DFT results

the Si–NH–Si(O) dimer capped with NC– (left) and –F (right) at a strain of −2% was studied in DFT (PBE), where its strain and crowding energy equals 1.03 eV per dimer and its ionisation energy equals 6.69 eV.